When AlNbO4 (aluminum orthoniobate) (C2/c, #15) is calculated with r2SCAN+rVV10, the enthalpy of formation is -3.1 eV per atom.
We ran DFT-HSE06 on a substitutional gallium impurity at the nickel site (Ga_Ni) in NiSe2O5 (nickel(II) diselenite) (C2/c, #15) (1 in every 4 substituted) and found that its theoretical width of the largest electronic gap close to E_F is 3.127 eV, its theoretical ε(lowest unoccupied) − ε(highest occupied) is 0.710 eV, its total spin magnetic moment of the cell is 1 μ_B and its largest atomic spin magnetic moment is 1.777 μ_B.
When a (100)-oriented NbCuAl surface (I4mm, #107) (thickness t = 5.7 Å) is calculated with HISS (remark: doubtful: it includes the strain energy of another functional's geometry), the E_surf is 2.3 J m-2.
We ran DFT-HSE06 on a neutral native niobium interstitial (Nb_i) in Ba2BiNbO6 (R3, #146) (30-atom host supercell) (remark: doubtful) and found that its total spin magnetic moment of the cell is 0.500 μ_B and its largest atomic spin magnetic moment is 0.194 μ_B.
When a (010)-oriented YHfNi2Al4 surface (Amm2, #38) (thickness t = 8.1 Å) is calculated with r2SCAN+rVV10, the workfunction is 4.2 eV.
We ran HSE06+D3 on an atomically thin sheet of TiS2 (titanium disulphide) (P6_3mc, #186) (2-layer slab) (remark: doubtful) and found that its CBM depth below vacuum is 5.6 eV.
When a substitutional palladium impurity at the tantalum site (Pd_Ta) in cubic potassium metatantalate (1 in every 7 substituted) is calculated with DFT-PBEsol (remark: doubtful), the substitutional energy is 10.7 eV.
As measured, bulk SiO2 (quartz, P3121) has a band gap of 9.0 eV (approximate). When a (001)-oriented alpha-cristobalite silicon(IV) oxide surface (P4_12_12, #92) (thickness t = 12.3 Å) is calculated with DFT-PBEsol, the theoretical E_gap is 3.7 eV.
When a (100)-oriented tetragonal Heusler FeRh2Sn surface (thickness t = 8.2 Å) is calculated with HSE03 (remark: doubtful), the spin polarisation near the Fermi level is -10.46 %.
We ran DFT-HSE06 on a (110)-oriented MnCu3Al4 surface (P4/mmm, #123) (thickness t = 6.2 Å) and found that its theoretical E_gap is 0.0 eV.
We ran AM05 on a (100)-oriented Pd3Bi surface (Pmma, #51) (thickness t = 21.1 Å) and found that its workfunction is 4.4 eV.
When a substitutional titanium impurity at the yttrium site (Ti_Y) in Y3MoO6 (R-3, #148) (16.7% Ti doping) is calculated with DFT-r2SCAN (remark: doubtful), the total spin magnetic moment of the cell is 5 μ_B and the largest atomic spin magnetic moment is 1.880 μ_B.